PBEsol (partly with r²SCAN force constants) + T-matrix gives the Zn_Si defect in 3C-SiC (charge -2) (remark: not checked against measurements; the defect's scattering is probably a little low; a weak resonance can come from the cell's size) a resonance frequency for phonon scattering of 5.1 THz.
HSE06 (partly with r²SCAN force constants) + T-matrix predicts that the Co_Al defect in 2H-AlN (charge -1, 3 unpaired electrons) (remark: not checked against measurements; the defect's scattering is probably a little low; a weak resonance can come from the cell's size; leaves out scattering by the defect's spin or reorientation) has a resonance frequency for phonon scattering of 5.0 THz.